Calculated properties

tetragonal ordered Hf0.5Ti0.5NiCuIn (space group P-4m2, no. 115), neutral Ti-on-Ni antisite, 32-atom cell, μi = μi(pure element)
functional: r2SCAN meta-GGA
energy of formation: 1.4 eV

rhombohedral Sr3La4O9 (space group R3, no. 146), neutral Sr-on-La antisite (site 2 of 4), 32-atom supercell
functional: DFT (PBEsol)
calculated maximum bandgap in the neighbourhood of the Fermi energy: 3.068 eV
calculated energy gap between occupied and unoccupied states: 0.000 eV

tetragonal AcZn2VN4 (space group I-42m, no. 121), neutral N vacancy, 32-atom supercell
functional: HSE06 hybrid DFT
calculated energy gap between occupied and unoccupied states: 0.981 eV
total magnetic moment per cell: 1 μ_B
highest spin moment of any atom: 0.783 μ_B

HfFe2Ge (space group Fm-3m)
functional: TASK
harmonic average of the effective mass of holes over crystal directions: 0.280 mₑ

monoclinic Li4NbFe3O12 (space group P2, no. 3)
functional: r2SCAN meta-GGA
remark: not the ground state
cell parameter a: 4.817 Å
b-axis lattice constant: 8.114 Å
lattice parameter c: 4.861 Å

rhombohedral CrSb3S8 (space group R-3m, no. 166), neutral Cr-on-Sb antisite, 24-atom cell, μi = μi(pure element)
functional: r2SCAN+rVV10
remark: doubtful: it includes the strain energy of another functional's geometry
energy of formation: -1.8 eV

hexagonal Hf3Ir3GaGe2 (space group P-62m, no. 189)
functional: HSE06 hybrid DFT
density of states N(E) averaged over approximately EF ± 0.2 eV: 0.279 states/eV per atom

hexagonal Sc3Ir2In3 (space group P-62m, no. 189)
functional: HSE06 hybrid DFT
calculated band gap Eg: 0.0 eV

Ca2HfO4 (space group Pbam), (100) surface, 8.5 Å film
functional: HISS
calculated band gap Eg: 4.0 eV

orthorhombic Pd5Ag3 (space group Fmmm, no. 69)
functional: optB88-vdW
density of states N(E) averaged over approximately EF ± 0.2 eV: 0.759 states/eV per atom

tetragonal Zr2AuGe2 (space group P4/mbm, no. 127)
functional: r2SCAN+SOC
calculated band gap Eg: 0.0 eV

alpha-copper indium diselenide, Ta at the In position, on 1 of 8 sublattice sites
functional: DFT (PBEsol)
remark: doubtful: the moment doesn't fit the electron count, so bands are partly filled on this k-mesh
calculated energy gap between occupied and unoccupied states: 0.000 eV

monoclinic ordered Mg0.25Cd0.375Zn0.375O (space group Pm, no. 6), neutral native Mg interstitial, 32-atom supercell
functional: DD-r2SCANH
calculated maximum bandgap in the neighbourhood of the Fermi energy: 2.069 eV
calculated energy gap between occupied and unoccupied states: 2.069 eV

Zr2AlSi2 (space group Immm), (100) surface, 3.9 Å film
functional: BEEF-vdW
remark: doubtful: it includes the strain energy of another functional's geometry
surface energy per unit area: 1.8 J/m^2

monoclinic ordered Zn0.125Cd0.125Hg0.75Te (space group Pm, no. 6)
functional: DFT (PBEsol)
volume: 34 Å3/atom

orthorhombic Sc2SbBi(010) (space group Pbcm, no. 57), 10.8 Å thick film
functional: sX-LDA
calculated band gap Eg: 0.0 eV

monoclinic CaLa2ZrO6 (space group P2_1/c, no. 14)
functional: r2SCAN meta-GGA
ΔEf: -3.7 eV atom⁻¹

orthorhombic Cu2Al(001) (space group Cmcm, no. 63), 4.2 Å thick film
functional: mBEEF
remark: doubtful: it includes the strain energy of another functional's geometry
surface energy per unit area: 1.3 J/m^2

triclinic ordered Sn0.25Ge0.25Si0.5O2 (space group P1, no. 1)
functional: DFT (PBEsol)
remark: doubtful
harmonic average of the effective mass of holes over crystal directions: 3.124 mₑ

tetragonal Fe3PtAl4 (space group P4/mmm, no. 123)
functional: DFT (PBEsol)
density of states N(E) averaged over approximately EF ± 0.4 eV: 0.794 states/eV per atom
DOS spin polarization near EF: -39.17 %
highest spin moment of any atom: 0.569 μ_B

hexagonal RhAl2 (space group P-62m, no. 189)
functional: MVS
density of states N(E) averaged over approximately EF ± 0.2 eV: 0.229 states/eV per atom

rhombohedral Ca2AgO6I (space group R3, no. 146), Pt at the Ag position, on 1 of 4 sublattice sites
functional: DFT (PBEsol)
cell parameter a: 5.759 Å
lattice parameter c: 15.05 Å
average distance from the dopant site to its 3 nearest neighbors: 2.071 Å
atomic volume change ΔΩ/Ω0: -0.963 %

orthorhombic La3Cu(100) (space group Pnma, no. 62), 3.5 Å thick film
functional: DFT (PBEsol)
remark: doubtful: this method may have relaxed the cell to another structure than the given one
work function φ: 3.1 eV

orthorhombic RuNi5 (space group Pmmn, no. 59)
functional: r2SCAN+rVV10
remark: doubtful: it includes the strain energy of another functional's geometry
ΔEf: 0.1 eV atom⁻¹